When trigonal PbAgCsF6 (P312) is calculated with DD-r²SCANH+SOC, the calculated band gap E_g is 6.27 eV.
When CaLaPt4 (F-43m) is calculated with r2SCAN meta-GGA, the intrinsic resistivity at 300 K is 33.1 micro-ohm cm.